[DFT (LDA)] polar orthorhombic (Pca21) ZrO2, (011) film at -1% biaxial strain, single domain, axis 1 the long one and 3 along the polarization as counted from fluorite (remark: not checked against measurements): piezoelectric stress coefficient e33 = -1.87 C m⁻², piezoelectric stress coefficient e31 = -0.97 C m⁻², piezoelectric stress coefficient e32 = -1.64 C m⁻², piezoelectric stress coefficient e15 = -0.11 C m⁻², piezoelectric stress coefficient e24 = 0.83 C m⁻²
[DFT-PBEsol] wurtzite GaN alloyed with La at 8.33% of the cation sites, (0001) film, biaxial strain ε = +3%, one Ga44La4N48 quasirandom cell, no domain walls (remark: not checked against measurements): piezoelectric stress coefficient e33 = 1.30 C m⁻², piezoelectric stress coefficient e31 = -0.20 C m⁻², piezoelectric stress coefficient e15 = -0.17 C m⁻², clamped-film piezoelectric coefficient e31,f = -0.60 C m⁻²
[r²SCAN+rVV10] polar Pca2₁ Hf0.5Zr0.5O2 containing Gd on 12.5% of cation sites together with compensating O-site vacancies on 3.12% of O sites, (001) thin film under 0% epitaxial strain, equal biaxial, one Hf14Zr14Gd4O62 SQS supercell, single-domain, Cartesian 1 along the longest lattice vector of the polar cell, 3 along +P with fluorite as the zero of polarization (remark: not checked against measurements): piezoelectric stress coefficient e33 = -0.87 C m⁻², piezoelectric stress coefficient e31 = -0.22 C m⁻², piezoelectric stress coefficient e32 = -1.16 C m⁻², piezoelectric stress coefficient e15 = 0.20 C m⁻², piezoelectric stress coefficient e24 = 0.69 C m⁻²
[DFT (LDA)] polar Pca2₁ HfO2 containing Sr on 6.25% of cation sites together with compensating O-site vacancies on 3.12% of O sites, (001) thin film under 0% epitaxial strain, equal biaxial, one Hf30Sr2O62 SQS supercell, single-domain, Cartesian 1 along the longest lattice vector of the polar cell, 3 along +P with fluorite as the zero of polarization (remark: not checked against measurements): piezoelectric stress coefficient e33 = -1.47 C m⁻², piezoelectric stress coefficient e31 = -1.03 C m⁻², piezoelectric stress coefficient e32 = -1.55 C m⁻², piezoelectric stress coefficient e15 = -0.17 C m⁻², piezoelectric stress coefficient e24 = 0.54 C m⁻²
[r²SCAN+rVV10] w-Al0.75Sc0.25N with 6.25% Zr and 2.08% compensating vacancies on the cation sublattice, single-domain, fully relaxed Al32Sc12Zr3N48 supercell, one special quasi-random structure (remark: not checked against measurements): piezoelectric stress coefficient e33 = 2.69 C m⁻², piezoelectric stress coefficient e31 = -0.67 C m⁻², piezoelectric stress coefficient e15 = -0.22 C m⁻², clamped-film piezoelectric coefficient e31,f = -2.22 C m⁻²
[r²SCAN+rVV10] polar Pca2₁ HfO2 containing La on 6.25% of cation sites together with compensating O-site vacancies on 1.56% of O sites, (111) thin film under -1% epitaxial strain, equal biaxial, one Hf30La2O63 SQS supercell, single-domain, Cartesian 1 along the longest lattice vector of the polar cell, 3 along +P with fluorite as the zero of polarization (remark: not checked against measurements): piezoelectric stress coefficient e33 = -1.55 C m⁻², piezoelectric stress coefficient e31 = -1.38 C m⁻², piezoelectric stress coefficient e32 = -1.52 C m⁻², piezoelectric stress coefficient e15 = -0.28 C m⁻², piezoelectric stress coefficient e24 = 0.60 C m⁻²
[DFT-HSE06] wurtzite AlN with Zn on 25% of the cation sites and Si on 25% of the cation sites, stress-free, one quasi-random Al24Zn12Si12N48 cell, single domain (remark: not checked against measurements): piezoelectric stress coefficient e33 = 1.10 C m⁻², piezoelectric stress coefficient e31 = -0.46 C m⁻², piezoelectric stress coefficient e15 = -0.30 C m⁻², clamped-film piezoelectric coefficient e31,f = -0.76 C m⁻²
[r²SCAN+rVV10] wurtzite ZnO with Li on 25% of the cation sites and Al on 25% of the cation sites, stress-free, one quasi-random Zn24Li12Al12O48 cell, single domain (remark: not checked against measurements): piezoelectric stress coefficient e33 = 1.34 C m⁻², piezoelectric stress coefficient e31 = -0.54 C m⁻², piezoelectric stress coefficient e15 = -0.51 C m⁻², clamped-film piezoelectric coefficient e31,f = -1.15 C m⁻²
[DFT-PBEsol] wurtzite GaN alloyed with B at 4.17% of the cation sites, (0001) film, biaxial strain ε = +1%, one Ga46B2N48 quasirandom cell, no domain walls (remark: not checked against measurements): piezoelectric stress coefficient e33 = 0.83 C m⁻², piezoelectric stress coefficient e31 = -0.32 C m⁻², piezoelectric stress coefficient e15 = -0.22 C m⁻², clamped-film piezoelectric coefficient e31,f = -0.52 C m⁻²
[DFT (LDA)] polar Pca2₁ ZrO2 containing Mn on 9.38% of cation sites together with compensating O-site vacancies on 4.69% of O sites, fully relaxed, one Zr29Mn3O61 special quasirandom structure (SQS), single-domain, x_1 along the long axis and x_3 along P, with P referenced to fluorite (remark: not checked against measurements; a more distorted form of the stress-free polar phase is lower): piezoelectric stress coefficient e33 = -0.61 C m⁻², piezoelectric stress coefficient e31 = 0.82 C m⁻², piezoelectric stress coefficient e32 = -0.94 C m⁻², piezoelectric stress coefficient e15 = 0.33 C m⁻², piezoelectric stress coefficient e24 = 0.99 C m⁻²
[DFT-HSE06] polar orthorhombic ZrO2 whose cation sites are 3.12% Ga and 3.12% Sc, with 1.56% of the O sites vacant to compensate, fully relaxed, one Zr30GaScO63 special quasirandom structure (SQS), single-domain, x_1 along the long axis and x_3 along P, with P referenced to fluorite (remark: not checked against measurements): piezoelectric stress coefficient e33 = -1.13 C m⁻², piezoelectric stress coefficient e31 = -1.77 C m⁻², piezoelectric stress coefficient e32 = -1.64 C m⁻², piezoelectric stress coefficient e15 = -0.27 C m⁻², piezoelectric stress coefficient e24 = 0.69 C m⁻²
[DFT-r2SCAN] wurtzite-structure GaN containing 6.25 at.% magnesium and 2.08 at.% tungsten relative to total cations, single-domain, fully relaxed Ga44Mg3WN48 supercell, one special quasi-random structure (remark: not checked against measurements): piezoelectric stress coefficient e33 = 0.79 C m⁻², piezoelectric stress coefficient e31 = -0.41 C m⁻², piezoelectric stress coefficient e15 = -0.26 C m⁻², clamped-film piezoelectric coefficient e31,f = -0.62 C m⁻²
[DFT-r2SCAN] polar orthorhombic (Pca21) Hf0.5Zr0.5O2, (011) film at -1% biaxial strain, one quasi-random Hf16Zr16O64 cell, single domain, axis 1 the long one and 3 along the polarization as counted from fluorite (remark: not checked against measurements): piezoelectric stress coefficient e33 = -1.33 C m⁻², piezoelectric stress coefficient e31 = -1.44 C m⁻², piezoelectric stress coefficient e32 = -1.52 C m⁻², piezoelectric stress coefficient e15 = -0.17 C m⁻², piezoelectric stress coefficient e24 = 0.75 C m⁻²
[r²SCAN+rVV10] Sc-doped wurtzite AlN with Sc on 50% of cation sites, filling adjacent (0001) planes one after another, fully relaxed Al24Sc24N48 supercell, single-domain: piezoelectric stress coefficient e33 = 1.73 C m⁻², piezoelectric stress coefficient e31 = -0.54 C m⁻², piezoelectric stress coefficient e15 = -0.33 C m⁻², clamped-film piezoelectric coefficient e31,f = -1.55 C m⁻²
[DFT-PBEsol] cerium-doped ZrO2 in the polar Pca2_1 phase, Ce on 12.5% of cation sites, (111) thin film under +2% epitaxial strain, equal biaxial, one Zr28Ce4O64 SQS supercell, single-domain, Cartesian 1 along the longest lattice vector of the polar cell, 3 along +P with fluorite as the zero of polarization (remark: not checked against measurements): piezoelectric stress coefficient e33 = -1.48 C m⁻², piezoelectric stress coefficient e31 = -2.13 C m⁻², piezoelectric stress coefficient e32 = -1.80 C m⁻², piezoelectric stress coefficient e15 = -0.30 C m⁻², piezoelectric stress coefficient e24 = 0.79 C m⁻²
[DFT-r2SCAN] wurtzite-structure AlN containing 8.33 at.% zinc and 8.33 at.% silicon relative to total cations, (0001) film, biaxial strain ε = +1%, one Al40Zn4Si4N48 quasirandom cell, no domain walls (remark: not checked against measurements): piezoelectric stress coefficient e33 = 1.53 C m⁻², piezoelectric stress coefficient e31 = -0.48 C m⁻², piezoelectric stress coefficient e15 = -0.23 C m⁻², clamped-film piezoelectric coefficient e31,f = -0.93 C m⁻²
[DFT (LDA)] wurtzite-structure AlN containing 8.33 at.% lithium and 16.7 at.% silicon relative to total cations, single-domain, fully relaxed Al36Si8Li4N48 supercell, one special quasi-random structure (remark: not checked against measurements): piezoelectric stress coefficient e33 = 1.53 C m⁻², piezoelectric stress coefficient e31 = -0.58 C m⁻², piezoelectric stress coefficient e15 = -0.34 C m⁻², clamped-film piezoelectric coefficient e31,f = -1.02 C m⁻²
[DFT-HSE06] wurtzite-structure GaN containing 12.5 at.% calcium and 12.5 at.% hafnium relative to total cations, single-domain, fully relaxed Ga36Ca6Hf6N48 supercell, one special quasi-random structure (remark: not checked against measurements): piezoelectric stress coefficient e33 = 1.31 C m⁻², piezoelectric stress coefficient e31 = -0.45 C m⁻², piezoelectric stress coefficient e15 = -0.25 C m⁻², clamped-film piezoelectric coefficient e31,f = -1.02 C m⁻²
[DFT (LDA)] wurtzite AlN with Zn on 8.33% of the cation sites and Hf on 8.33% of the cation sites, (0001) film at -1% biaxial strain, one quasi-random Al40Zn4Hf4N48 cell, single domain (remark: not checked against measurements): piezoelectric stress coefficient e33 = 1.73 C m⁻², piezoelectric stress coefficient e31 = -0.78 C m⁻², piezoelectric stress coefficient e15 = -0.42 C m⁻², clamped-film piezoelectric coefficient e31,f = -1.42 C m⁻²
[r²SCAN+rVV10] w-GaN with 12.5% Zr and 4.17% compensating vacancies on the cation sublattice, single-domain, fully relaxed Ga40Zr6N48 supercell, one special quasi-random structure (remark: not checked against measurements): piezoelectric stress coefficient e33 = 1.56 C m⁻², piezoelectric stress coefficient e31 = -0.41 C m⁻², piezoelectric stress coefficient e15 = -0.26 C m⁻², clamped-film piezoelectric coefficient e31,f = -0.98 C m⁻²
[DFT-HSE06] wurtzite GaN with Sr on 12.5% of the cation sites and Zr on 12.5% of the cation sites, stress-free, one quasi-random Ga36Sr6Zr6N48 cell, single domain (remark: not checked against measurements): piezoelectric stress coefficient e33 = 0.94 C m⁻², piezoelectric stress coefficient e31 = -0.41 C m⁻², piezoelectric stress coefficient e15 = -0.28 C m⁻², clamped-film piezoelectric coefficient e31,f = -0.80 C m⁻²
[DFT-PBEsol] polar Pca2₁ ZrO2 with cation-site fractions of 6.25% La and 6.25% Ta, (001) thin film under +2% epitaxial strain, equal biaxial, one Zr28La2Ta2O64 SQS supercell, single-domain, Cartesian 1 along the longest lattice vector of the polar cell, 3 along +P with fluorite as the zero of polarization (remark: not checked against measurements): piezoelectric stress coefficient e33 = -2.41 C m⁻², piezoelectric stress coefficient e31 = -3.48 C m⁻², piezoelectric stress coefficient e32 = -2.29 C m⁻², piezoelectric stress coefficient e15 = -0.64 C m⁻², piezoelectric stress coefficient e24 = 0.57 C m⁻²
[r²SCAN+rVV10] polar orthorhombic Hf0.5Zr0.5O2 whose cation sites are 6.25% La and 3.12% Si, with 1.56% of the O sites vacant to compensate, fully relaxed, one Zr15Hf14La2SiO63 special quasirandom structure (SQS), single-domain, x_1 along the long axis and x_3 along P, with P referenced to fluorite (remark: not checked against measurements): piezoelectric stress coefficient e33 = -1.11 C m⁻², piezoelectric stress coefficient e31 = -0.95 C m⁻², piezoelectric stress coefficient e32 = -1.34 C m⁻², piezoelectric stress coefficient e15 = 0.05 C m⁻², piezoelectric stress coefficient e24 = 0.74 C m⁻²
[DFT-r2SCAN] wurtzite-structure GaN containing 16.7 at.% calcium and 16.7 at.% hafnium relative to total cations, (0001) film, biaxial strain ε = +2%, one Ga32Ca8Hf8N48 quasirandom cell, no domain walls (remark: not checked against measurements): piezoelectric stress coefficient e33 = 1.77 C m⁻², piezoelectric stress coefficient e31 = -0.33 C m⁻², piezoelectric stress coefficient e15 = -0.14 C m⁻², clamped-film piezoelectric coefficient e31,f = -1.26 C m⁻²